Simulation summary

Sr9Cu2Zn4O14 (C2/m) was studied in DD-r²SCANH with spin-orbit coupling, where its DD-r2SCANH minimum direct gap minus fundamental gap equals 0.16 eV.

Within DD-r²SCANH with spin-orbit coupling, Si2Se (Imma) is found to have a DD-r2SCANH minimum direct gap minus fundamental gap of 0.00 eV.